Calculated properties

When Zn2Ag3F7 in #139 is calculated with PET-MAD-S 1.6 (machine-learned potential) (remark: without LO-TO splitting), the top zone-centre optical mode is 479 cm⁻¹.